DFT results

L10 NiZn, (110) surface plane, d<sub>slab</sub> = 7.7 Å by WC (remark: doubtful: it includes the strain energy of another functional's geometry) → surface energy 1.92 J/m²
MnPBr in Pca2<sub>1</sub>, no. 29, (100) surface plane, d<sub>slab</sub> = 11.7 Å by PET-OMat-S (machine-learned potential) (remark: not the ground state) → surface energy -0.17 J/m²
InGaO<sub>3</sub> in R-3, no. 148, (0001) surface plane, d<sub>slab</sub> = 18.6 Å by SevenNet-l3i5 (machine-learned potential) → surface energy 0.98 J/m²
CrSi2-type tantalum digermanide, (0001) surface plane, d<sub>slab</sub> = 6.7 Å by r²SCAN (remark: doubtful: it includes the strain energy of another functional's geometry) → surface energy 1.90 J/m²
InAl<sub>2</sub>AsSb<sub>2</sub> in P3m1, no. 156, (11-20) surface plane, d<sub>slab</sub> = 8.7 Å by GGA-PBE → surface energy 0.40 J/m²
monoclinic Bi<sub>2</sub>Ir in P2<sub>1</sub>/c, (010)-oriented surface, 6.8 Å thin film by PET-OMat-S (machine-learned potential) → surface energy 0.60 J/m²
PtPdSi2 in Pmn21, (100) surface, 5.3 Å film by PET-MAD-S 1.6 (machine-learned potential) → surface energy 1.51 J/m²
triclinic ruthenium tetraphosphide, (001) surface plane, d<sub>slab</sub> = 11.7 Å by r²SCAN (remark: doubtful: it includes the strain energy of another functional's geometry) → surface energy 1.55 J/m²
PbZnSSe in P6<sub>3</sub>mc, no. 186, (10-10) surface plane, d<sub>slab</sub> = 3.4 Å by PET-MAD-S 1.6 (machine-learned potential) → surface energy 0.29 J/m²
CuPt-ordered In2PAs in R3m, (11-20) surface, 4.3 Å film by PET-OMat-S (machine-learned potential) → surface energy 0.41 J/m²
white tin (tin), (100) surface plane, d<sub>slab</sub> = 11.6 Å by PBE+SOC (remark: doubtful: it includes the strain energy of another functional's geometry) → surface energy 0.38 J/m² [expt.: Sn (I41/amd): mean surface energy 0.68 J/m² (solid at melting point)]
Cd2SeTe in P3m1, (11-20) surface, 6.8 Å film by GGA-PBE → surface energy 0.20 J/m²
HfSiC<sub>2</sub> in R3m, no. 160, (11-20) surface plane, d<sub>slab</sub> = 5.0 Å by GGA-PBE → surface energy 1.75 J/m²
L10 PdAu in P4/mmm, (110) surface, 12.0 Å film by r²SCAN → surface energy 1.46 J/m²
Be<sub>3</sub>Mn in Pm-3m, no. 221, (111) surface plane, d<sub>slab</sub> = 7.4 Å by DFT-LDA (remark: doubtful: it includes the strain energy of another functional's geometry) → surface energy 2.78 J/m²
ordered Hf<sub>0.5</sub>Zr<sub>0.5</sub>O<sub>2</sub> in Pmmn, no. 59, (100) surface plane, d<sub>slab</sub> = 7.2 Å by DFT-LDA (remark: doubtful: it includes the strain energy of another functional's geometry) → surface energy 1.32 J/m²
LaIn<sub>3</sub> in Pm-3m, no. 221, (111) surface plane, d<sub>slab</sub> = 8.3 Å by SevenNet-0 (machine-learned potential) → surface energy 0.55 J/m²
ordered W<sub>0.6</sub>Mo<sub>0.4</sub> in Fmmm, no. 69, (010) surface plane, d<sub>slab</sub> = 8.9 Å by SevenNet-l3i5 (machine-learned potential) → surface energy 2.98 J/m²
Hf<sub>2</sub>TiC<sub>3</sub> in I4/mmm, no. 139, (110) surface plane, d<sub>slab</sub> = 11.3 Å by r²SCAN → surface energy 1.75 J/m²
In<sub>5</sub>N<sub>2</sub>P<sub>2</sub>As in I-4m2, no. 119, (100) surface plane, d<sub>slab</sub> = 3.9 Å by SevenNet-0 (machine-learned potential) → surface energy 0.45 J/m²
Sb<sub>3</sub>In<sub>2</sub> in P-3m1, no. 164, (10-11) surface plane, d<sub>slab</sub> = 14.3 Å by AM05 (remark: doubtful: it includes the strain energy of another functional's geometry) → surface energy 0.28 J/m²
TaGeSi in C2, no. 5, (001) surface plane, d<sub>slab</sub> = 6.7 Å by GGA-PBEsol → surface energy 2.28 J/m²
NiAg3 in P4/mmm, (110) surface, 8.0 Å film by EAM (force field) → surface energy 1.06 J/m²
Ti<sub>2</sub>N<sub>2</sub>O in Cmc2<sub>1</sub>, no. 36, (110) surface plane, d<sub>slab</sub> = 15.6 Å by PBE+U (remark: doubtful: it includes the strain energy of another functional's geometry) → surface energy 0.32 J/m²
η-AuSn4 in Ccce, (001) surface, 6.6 Å film by GGA-PBE → surface energy 0.40 J/m²
LaGa<sub>2</sub> in Imma, no. 74, (001) surface plane, d<sub>slab</sub> = 4.2 Å by vdW-DF-C09 → surface energy 1.42 J/m²
NiCuZn<sub>2</sub> in Pmmm, no. 47, (110) surface plane, d<sub>slab</sub> = 6.3 Å by vdW-DF-C09 (remark: doubtful: it includes the strain energy of another functional's geometry) → surface energy 2.07 J/m²
body-centered cubic tantalum, (111) surface plane, d<sub>slab</sub> = 6.6 Å by GGA-PBE (remark: doubtful: it includes the strain energy of another functional's geometry) → surface energy 2.80 J/m² [expt.: Ta (bcc, Im-3m): mean surface energy 2.8 J/m²]
CoAgSn<sub>2</sub> in Pmn2<sub>1</sub>, no. 31, (100) surface plane, d<sub>slab</sub> = 5.8 Å by GGA-PBEsol → surface energy 0.99 J/m²
cubic indium phosphide in F-43m, no. 216, (110) surface plane, d<sub>slab</sub> = 6.2 Å by WC (remark: doubtful: it includes the strain energy of another functional's geometry) → surface energy 0.73 J/m² [expt.: surface energy 0.86 J/m² (single crystal, (110) face, indentation bend fracture)]
α-quartz silica, (0001) surface plane, d<sub>slab</sub> = 9.1 Å by r2SCAN+D3(BJ) (remark: doubtful: it includes the strain energy of another functional's geometry) → surface energy 2.65 J/m² [expt.: SiO2 (quartz, P3121): mean surface energy 0.78 J/m² (powder)]
antifluorite diiridium phosphide, (111) surface plane, d<sub>slab</sub> = 12.9 Å by DFT-LDA (remark: doubtful: it includes the strain energy of another functional's geometry) → surface energy 2.37 J/m²